Simulation summary

HSE06 predicts that Ba1 Cl4 Co1 (space group I4<sub>1</sub>/amd, tetragonal) has a calculated E<sub>gap</sub> of 4.8 eV.
HSE06 predicts that Br4 Cl2 Li3 Y1 (space group C2, monoclinic) has a calculated E<sub>gap</sub> of 5.3 eV.
HSE06 gives Ca1 Ir1 O6 V1 (space group C2/c, monoclinic) a calculated E<sub>gap</sub> of 1.9 eV.
HSE06 predicts that niobium oxytriiodide (space group C2, monoclinic) has a calculated E<sub>gap</sub> of 1.5 eV.
GW (G0W0@r²SCAN) gives B9 N1 Zn1 (space group R-3m, rhombohedral) a calculated E<sub>gap</sub> of 1.4 eV.
HSE06 gives C<sub>10</sub>H<sub>12</sub>N<sub>8</sub>O<sub>4</sub> (space group C2/c, monoclinic) a calculated E<sub>gap</sub> of 2.9 eV.
HSE06 gives Li3 Mn4 O12 Pa1 (space group Im-3, cubic) a calculated E<sub>gap</sub> of 2.2 eV.
r²SCAN predicts that Ag1 Ti1 Zr2 (space group P4/mmm, tetragonal) has a calculated E<sub>gap</sub> of 0.0 eV.
HSE06 gives LaAg<sub>3</sub>(CN)<sub>6</sub>·3H<sub>2</sub>O (space group P6<sub>3</sub>/mcm, hexagonal) a calculated E<sub>gap</sub> of 3.2 eV.
HSE06 gives Co1 Rb1 S3 Ti1 (space group P2<sub>1</sub>/m, monoclinic) a calculated E<sub>gap</sub> of 0.9 eV.
HSE06 gives Cs1 F8 Mo1 Sn2 (space group P-1, triclinic) a calculated E<sub>gap</sub> of 3.4 eV.
HSE06 predicts that C11H8N2 (space group P-1) has a calculated E<sub>gap</sub> of 3.2 eV.
r²SCAN gives Co1 Ga2 Pt1 (space group P4/mmm, tetragonal) a calculated E<sub>gap</sub> of 0.0 eV.
r²SCAN gives ScIr2PdB (space group P4/mmm) a calculated E<sub>gap</sub> of 0.0 eV.
HSE06 predicts that Al2 Ni2 Se5 (space group P-3m1, trigonal) has a calculated E<sub>gap</sub> of 1.8 eV.
r²SCAN predicts that Cl6 Li5 Na1 (space group C2/m, monoclinic) has a calculated E<sub>gap</sub> of 6.9 eV.